DFT results

CaNiIn4 in Cmcm / r2SCAN + Boltzmann transport (remark: this method missed its lab check) / phonon-limited electrical resistivity along a at 373 K: 12.2 uOhm cm / ρ_b(373 K), phonon-limited: 26.7 uOhm cm / electrical resistivity due to phonon scattering at 373 K, current along c: 19.5 uOhm cm / ρ_ph,avg at 373 K (average over directions): 17.6 uOhm cm